Calculated properties

formula & system & functional & remark & result \\
\hline
SiOCN (amorphous, 11 at% H, model formula Si$_{40}$O$_{40}$N$_{18}$C$_{10}$H$_{14}$) & one Kr atom, at one cell's bottleneck, in a ring of 8 Si, 1 C, 2 N and 5 O atoms, centred 2.12 Å from the nearest atom of the undisturbed glass, closest contact Kr to H 2.40 Å & transition-state theory on r2SCAN+rVV10 & not checked against measurements; the glass is a bond-switching model; may hold only below about 10^4 Pa; uncertain by an order of magnitude or more; a real film may be far more permeable & log10(P in mol/m/s/Pa) for the given cell, dilute-gas regime, 25 °C -28.6 \\
gas-phase reaction AsH2(SH) → AsH + H2S & - & ωB97M-V//PBE0-D3(BJ) & not checked against measurements; the products need a change of spin & one-step activation enthalpy at 298 K 196.8 kJ mol⁻¹; single-step barrier height in Gibbs free energy at 298 K and 1 bar 195 kJ mol⁻¹; single-step barrier height in Gibbs free energy at 500 K and 1 bar 194 kJ mol⁻¹; single-step barrier height in Gibbs free energy at 700 K and 1 bar 193 kJ mol⁻¹ \\